Calculated properties

tungsten aluminum gallium selenide W2AlGaSe8 (Cm, monoclinic) | DFT (PBEsol) | enthalpy of formation -0.4 eV/atom
In2SeS (P63mc), sheet, 1 layer | HISS | calculated VBM–CBM gap 2.9 eV
SrH2PbO2Br2(010) slab (Cm, monoclinic), 8.1 Å film | TM | ionization potential (IP) 5.6 eV
Mg7In (C2/m), neutral In-on-Mg antisite (next to 12 Mg), 32-atom cell | DFT (PBEsol) | DOS within ~0.4 eV of E_F 0.418 states/eV per atom
Ti8InPbSn2 (Imm2) | PET-OMAD-S (machine-learned potential) | enthalpy of formation -0.3 eV/atom
Ni2In3 (P-3m1), Ta substituting for Ni, 1 in 12 | HSE03 | DOS within ~0.4 eV of E_F 0.321 states/eV per atom
tin zinc sulfide SnZnS2 (Cm, monoclinic) | rev-vdW-DF2 | calculated smallest direct gap 1.752 eV
Cd5S3Te2 (Cm, monoclinic), sulfur-site arsenic (site 2 of 3), 1 in 9 | N12 (remark: doubtful: the moment doesn't fit the electron count, so bands are partly filled on this k-mesh) | total magnetic moment per cell 0.553 μB | largest single-site spin moment (m_max) 0.097 μB